* reduced-density amorphous InGaZnO4 (ρ = 4.75 g cm⁻³), O atom (bonded to 1 In, 1 Ga and 2 Zn at 1.90 to 2.17 Å), quenched structure 8, no defects: r2SCAN (remark: such values missed their lab check; a learned potential made the glass; the sign means little, as η is near 1) ¹⁷O quadrupole coupling C_Q (eQV_zz/h) -2.24 MHz, EFG asymmetry parameter η 0.90